Calculated properties

Crystal & System & Functional & Remark & Result \\
\hline
alpha-cristobalite SiO2 (101) surface carrying 4.9 × 10¹⁴ single silanols/cm² & band of the bend of OH bonded to Zr (mixed with the torsion of OH bonded to Si; one mode per cell) at the reacting site after the step Zr-O-H* + HfCl4 → Zr-O-HfCl3* + HCl (earlier: ZrCl4 binds at O-H and loses Cl as HCl, then H2O replaces the grafted group's Cl with OH, releasing HCl (three times)), 1.6 nm² cell & PBEsol & not checked against measurements; the product may have lower forms; rough, from few k-points & IR intensity per cell summed over both in-plane directions 75 km/mol \\
otherwise hydrogen-terminated Si(110) surface & band of the bend of SiH bonded to three Si (the higher in wavenumber of 2 such; 2 modes per cell) at the reacting site after the step Ge2H6(g) → GeH3* + GeH3* (at two bonded surface atoms (bare Ge and bare Ge)), 1.3 nm² cell & r²SCAN+rVV10 & not checked against measurements; the product may have lower forms & infrared intensity I⊥ (per cell, field perpendicular to the surface plane) 0.2 km/mol \\
amorphous InGaZnO4 slab bearing 6.9 OH per square nanometer of surface & band of the bend of NH bonded to C and Si (mixed with the antisymmetric deformation of CH3 bonded to C; the higher in wavenumber of 2 such; one mode per cell) at the reacting site before the step O-H* + O-SiH2(NHtBu)* → (O)2SiH2* + tBuNH2 (earlier: SiH2(NHtBu)2 binds at O-H and loses NHtBu as tBuNH2), 1.2 nm² cell & r²SCAN+rVV10 & not checked against measurements; one small patch, and a learned potential made the glass & infrared intensity I⊥ (per cell, field perpendicular to the surface plane) 0.1 km/mol \\
pristine Ru(0001) & band of the rock of CH3 bonded to Ru and Si (the 2nd highest in wavenumber of 3 such; one mode per cell) at the reacting site before the step Cl* + SiMe3* → SiMe3Cl (earlier: SiMe3Cl dissociates at its bond to Cl), 1.0 nm² cell & PBEsol & not checked against measurements & infrared intensity I⊥ (per cell, field perpendicular to the surface plane) 0.0 km/mol \\